Calculated properties

harmonic transition-state theory on rev-vdW-DF2 run on reaction Ru(tmm)* + O* → Ru(CH2C(CH)CH2)* + OH* on Ru(10-15), tmm: trimethylenemethane (remark: this method missed its lab check on barriers) finished: log10 of the forward rate coefficient in s⁻¹ per surface site at 200 °C, for unit coverages of the reactants = -5.5, log10 of the forward rate coefficient in s⁻¹ per surface site at 300 °C, for unit coverages of the reactants = -2.4, log10 of the forward rate coefficient in s⁻¹ per surface site at 400 °C, for unit coverages of the reactants = -0.1, base-10 logarithm of the per-site reverse rate constant in s⁻¹ at 300 °C and unit coverages = -0.2
harmonic transition-state theory on optB88-vdW//rev-vdW-DF2 run on reaction Mo(CH3C(CH2)(CH3)N)((CH3)3CN)(N(CH3)2)2* → Mo((CH3)3CN)(N(CH3)2)2* + CH3C(CH2)(CH3)N* on Mo(111) (remark: the same calculation in rev-vdW-DF2 missed its lab check on barriers; further bonds break past the saddle) finished: decadic logarithm of the forward rate coefficient in s⁻¹ at 200 °C = 10.9, decadic logarithm of the forward rate coefficient in s⁻¹ at 300 °C = 11.3, decadic logarithm of the forward rate coefficient in s⁻¹ at 400 °C = 11.6, base-10 logarithm of the per-site reverse rate constant in s⁻¹ at 300 °C and unit coverages = -4.2